[r2SCAN meta-GGA] La12Co6Bi (space group Im-3, cubic): La 5d PDOS at E_F (states/eV/La atom) = 0.57, La 4f PDOS at E_F (states/eV/La atom) = 0.054, Co 3d PDOS at E_F (states/eV/Co atom) = 0.39, Bi 6s PDOS at E_F (states/eV/Bi atom) = 0.026, Bi 6p PDOS at E_F (states/eV/Bi atom) = 0.14
[r2SCAN meta-GGA] Ca3PtAl3Ge2 (space group P-62m, hexagonal): Ca 3d PDOS at E_F (states/eV/Ca atom) = 0.24, Pt 5d PDOS at E_F (states/eV/Pt atom) = 0.089, Al 3p PDOS at E_F (states/eV/Al atom) = 0.31, Ge 4s PDOS at E_F (states/eV/Ge atom) = 0.009, Ge 4p PDOS at E_F (states/eV/Ge atom) = 0.36
[r2SCAN meta-GGA] ScHfRh (space group P4/nmm): Sc 3d PDOS at E_F (states/eV/Sc atom) = 0.49, Hf 5d PDOS at E_F (states/eV/Hf atom) = 0.56, Rh 4d PDOS at E_F (states/eV/Rh atom) = 0.41
[r2SCAN meta-GGA] BaSr2BiO6 (space group P2_1/c, monoclinic): Ba 5d PDOS at E_F (states/eV/Ba atom) = 0.025, Sr 4d PDOS at E_F (states/eV/Sr atom) = 0.021, Bi 6s PDOS at E_F (states/eV/Bi atom) = 0.002, Bi 6p PDOS at E_F (states/eV/Bi atom) = 0.002, O 2p PDOS at E_F (states/eV/O atom) = 0.43
[r²SCAN+U] Ce6PuO12 (space group R-3, rhombohedral): Ce 5d PDOS at E_F (states/eV/Ce atom) = 0.033, Ce 4f PDOS at E_F (states/eV/Ce atom) = 4.13, Pu 6d PDOS at E_F (states/eV/Pu atom) = 0.060, Pu 5f PDOS at E_F (states/eV/Pu atom) = 0.26, O 2p PDOS at E_F (states/eV/O atom) = 0.038
[r2SCAN meta-GGA] HoCu2Ge2 (space group I4/mmm, tetragonal): Ho 5d PDOS at E_F (states/eV/Ho atom) = 0.36, Cu 3d PDOS at E_F (states/eV/Cu atom) = 0.077, Ge 4s PDOS at E_F (states/eV/Ge atom) = 0.016, Ge 4p PDOS at E_F (states/eV/Ge atom) = 0.20
[r2SCAN meta-GGA] Ac2Ag2In (space group Cmmm): Ac 6d PDOS at E_F (states/eV/Ac atom) = 0.78, Ac 5f PDOS at E_F (states/eV/Ac atom) = 0.13, Ag 4d PDOS at E_F (states/eV/Ag atom) = 0.034, In 5s PDOS at E_F (states/eV/In atom) = 0.037, In 5p PDOS at E_F (states/eV/In atom) = 0.56
[r²SCAN+rVV10] TiNbSe4 (space group P2/m): Ti 3d PDOS at E_F (states/eV/Ti atom) = 0.74, Nb 4d PDOS at E_F (states/eV/Nb atom) = 1.04, Se 4p PDOS at E_F (states/eV/Se atom) = 0.16
[r2SCAN meta-GGA] Zr3Pd2PtAl3 (space group P-62m, hexagonal): Zr 4d PDOS at E_F (states/eV/Zr atom) = 0.49, Pd 4d PDOS at E_F (states/eV/Pd atom) = 0.13, Pt 5d PDOS at E_F (states/eV/Pt atom) = 0.088, Al 3p PDOS at E_F (states/eV/Al atom) = 0.16
[r2SCAN meta-GGA] YNiP (space group P63/mmc): Y 4d PDOS at E_F (states/eV/Y atom) = 0.68, Ni 3d PDOS at E_F (states/eV/Ni atom) = 0.36, P 3p PDOS at E_F (states/eV/P atom) = 0.17
[r2SCAN meta-GGA] LaAu2Al3 (space group P6/mmm, hexagonal): La 5d PDOS at E_F (states/eV/La atom) = 0.50, La 4f PDOS at E_F (states/eV/La atom) = 0.10, Au 5d PDOS at E_F (states/eV/Au atom) = 0.055, Al 3p PDOS at E_F (states/eV/Al atom) = 0.20
[r2SCAN meta-GGA] LaPdAuSn (space group P6_3mc, hexagonal): La 5d PDOS at E_F (states/eV/La atom) = 1.01, La 4f PDOS at E_F (states/eV/La atom) = 0.10, Pd 4d PDOS at E_F (states/eV/Pd atom) = 0.40, Au 5d PDOS at E_F (states/eV/Au atom) = 0.17, Sn 5s PDOS at E_F (states/eV/Sn atom) = 0.042, Sn 5p PDOS at E_F (states/eV/Sn atom) = 1.12
[r2SCAN meta-GGA] LaNiPN (space group P4/nmm, tetragonal): La 5d PDOS at E_F (states/eV/La atom) = 0.31, La 4f PDOS at E_F (states/eV/La atom) = 0.094, Ni 3d PDOS at E_F (states/eV/Ni atom) = 0.52, P 3p PDOS at E_F (states/eV/P atom) = 0.23, N 2p PDOS at E_F (states/eV/N atom) = 0.11
[r2SCAN meta-GGA] RhGa2 (space group Cmcm, orthorhombic): Rh 4d PDOS at E_F (states/eV/Rh atom) = 0.45, Ga 4s PDOS at E_F (states/eV/Ga atom) = 0.050, Ga 4p PDOS at E_F (states/eV/Ga atom) = 0.17
[r2SCAN meta-GGA] Ca2Ni3CuAs4 (space group P-4m2, tetragonal): Ca 3d PDOS at E_F (states/eV/Ca atom) = 0.16, Ni 3d PDOS at E_F (states/eV/Ni atom) = 0.50, Cu 3d PDOS at E_F (states/eV/Cu atom) = 0.13, As 4s PDOS at E_F (states/eV/As atom) = 0.031, As 4p PDOS at E_F (states/eV/As atom) = 0.30
[r2SCAN meta-GGA] Pd4Ag3Ga (space group I4/mmm, tetragonal): Pd 4d PDOS at E_F (states/eV/Pd atom) = 0.16, Ag 4d PDOS at E_F (states/eV/Ag atom) = 0.053, Ga 4s PDOS at E_F (states/eV/Ga atom) = 0.079, Ga 4p PDOS at E_F (states/eV/Ga atom) = 0.33
[r2SCAN meta-GGA] Au8Zn2Al3 (space group Cmmm, orthorhombic): Au 5d PDOS at E_F (states/eV/Au atom) = 0.080, Zn 3d PDOS at E_F (states/eV/Zn atom) = 0.006, Al 3p PDOS at E_F (states/eV/Al atom) = 0.30
[r2SCAN meta-GGA] Y3Pd2Pt (space group P21/m): Y 4d PDOS at E_F (states/eV/Y atom) = 0.79, Pd 4d PDOS at E_F (states/eV/Pd atom) = 0.10, Pt 5d PDOS at E_F (states/eV/Pt atom) = 0.11
[r2SCAN meta-GGA] Cu2GaSeS2 (space group Cc, monoclinic): Cu 3d PDOS at E_F (states/eV/Cu atom) = 0.60, Ga 4s PDOS at E_F (states/eV/Ga atom) = 0.010, Ga 4p PDOS at E_F (states/eV/Ga atom) = 0.042, Se 4p PDOS at E_F (states/eV/Se atom) = 0.74, S 3p PDOS at E_F (states/eV/S atom) = 0.40
[r2SCAN meta-GGA] Y2Ta2C3 (space group C2/m): Y 4d PDOS at E_F (states/eV/Y atom) = 0.42, Ta 5d PDOS at E_F (states/eV/Ta atom) = 0.59, C 2p PDOS at E_F (states/eV/C atom) = 0.098
[r2SCAN meta-GGA] Y16Mg3Pd4Al (space group R3m): Y 4d PDOS at E_F (states/eV/Y atom) = 1.05, Pd 4d PDOS at E_F (states/eV/Pd atom) = 0.11, Al 3p PDOS at E_F (states/eV/Al atom) = 0.41
[r2SCAN meta-GGA] Y3Cu3Ga8 (space group C2/m): Y 4d PDOS at E_F (states/eV/Y atom) = 0.67, Cu 3d PDOS at E_F (states/eV/Cu atom) = 0.13, Ga 4s PDOS at E_F (states/eV/Ga atom) = 0.049, Ga 4p PDOS at E_F (states/eV/Ga atom) = 0.22
[r2SCAN meta-GGA] C14 Laves phase Li2Ca: Ca 3d PDOS at E_F (states/eV/Ca atom) = 0.72
[r2SCAN meta-GGA] Ca2GaGe2 (space group P4/mbm, tetragonal): Ca 3d PDOS at E_F (states/eV/Ca atom) = 0.34, Ga 4s PDOS at E_F (states/eV/Ga atom) = 0.13, Ga 4p PDOS at E_F (states/eV/Ga atom) = 0.29, Ge 4s PDOS at E_F (states/eV/Ge atom) = 0.032, Ge 4p PDOS at E_F (states/eV/Ge atom) = 0.35
[r2SCAN meta-GGA] RhAuSn4 (space group Pbam, orthorhombic): Rh 4d PDOS at E_F (states/eV/Rh atom) = 0.47, Au 5d PDOS at E_F (states/eV/Au atom) = 0.074, Sn 5s PDOS at E_F (states/eV/Sn atom) = 0.063, Sn 5p PDOS at E_F (states/eV/Sn atom) = 0.26
[r²SCAN+U] EuCrAmSnO6 (space group F-43m, cubic): Eu 5d PDOS at E_F (states/eV/Eu atom) = 0.016, Eu 4f PDOS at E_F (states/eV/Eu atom) = 5.65, Cr 3d PDOS at E_F (states/eV/Cr atom) = 0.015, Am 6d PDOS at E_F (states/eV/Am atom) = 0.029, Am 5f PDOS at E_F (states/eV/Am atom) = 3.69, Sn 5s PDOS at E_F (states/eV/Sn atom) = 0.00
[r2SCAN meta-GGA] SrPd2As2 (space group I4/mmm): Sr 4d PDOS at E_F (states/eV/Sr atom) = 0.22, Pd 4d PDOS at E_F (states/eV/Pd atom) = 0.28, As 4s PDOS at E_F (states/eV/As atom) = 0.043, As 4p PDOS at E_F (states/eV/As atom) = 0.45
[r2SCAN meta-GGA] FeNi2 (space group Immm): Fe 3d PDOS at E_F (states/eV/Fe atom) = 0.46, Ni 3d PDOS at E_F (states/eV/Ni atom) = 0.57
[r2SCAN meta-GGA] Ti9Co2Ru18B8 (space group P4/mbm): Ti 3d PDOS at E_F (states/eV/Ti atom) = 0.28, Co 3d PDOS at E_F (states/eV/Co atom) = 0.58, Ru 4d PDOS at E_F (states/eV/Ru atom) = 0.36, B 2p PDOS at E_F (states/eV/B atom) = 0.10
[r2SCAN meta-GGA] Mg2Pd3Sn (space group Cmmm, orthorhombic): Pd 4d PDOS at E_F (states/eV/Pd atom) = 0.21, Sn 5s PDOS at E_F (states/eV/Sn atom) = 0.10, Sn 5p PDOS at E_F (states/eV/Sn atom) = 0.49
[r2SCAN meta-GGA] Hf3Ta2Ge3 (space group P6_3/mcm, hexagonal): Hf 5d PDOS at E_F (states/eV/Hf atom) = 0.68, Ta 5d PDOS at E_F (states/eV/Ta atom) = 0.77, Ge 4s PDOS at E_F (states/eV/Ge atom) = 0.015, Ge 4p PDOS at E_F (states/eV/Ge atom) = 0.062
[r2SCAN meta-GGA] Ti2CrRu (space group P4/mmm): Ti 3d PDOS at E_F (states/eV/Ti atom) = 0.71, Cr 3d PDOS at E_F (states/eV/Cr atom) = 0.98, Ru 4d PDOS at E_F (states/eV/Ru atom) = 0.31